Computed values

molybdenum monocarbide (Cmcm, orthorhombic), external pressure of 12 GPa
functional: PET-OMAD-S (machine-learned potential)
lowest optical phonon at the zone centre (negative if imaginary): 89.21 cm⁻¹

intermetallic Ti₆CuRu₂Zn₃ (Cmmm, orthorhombic)
functional: HSE
bulk modulus: 154 GPa

Ti₄Te₃Se (C2, monoclinic)
functional: HSE
volume: 20 Å³/atom

intermetallic LaScNi₂Sn₂ (P3̄m1, trigonal)
functional: HISS
volume: 21 Å³/atom

Be₂SnSiAs₄ (I4̄, tetragonal)
functional: HSE
energy of formation: -0.3 eV/atom

intermetallic Co₂NiAl (P4/mmm, tetragonal), -2% uniaxial deformation along [110]
functional: r²SCAN+rVV10
density of states within about 0.2 eV of the Fermi level: 0.650 states/eV per atom
mean Fermi velocity: 2.601 10⁵ m/s
spin polarisation near the Fermi level: -63.15 %
largest spin moment on one atom: 1.659 μB

K2PtS2 (Cmc21), at 2 GPa
functional: evGW0@r²SCAN
theoretical band gap: 3.0 eV

Sn₃HgSeTe₃ (Amm2, orthorhombic)
functional: GGA-PBEsol
bulk modulus: 32 GPa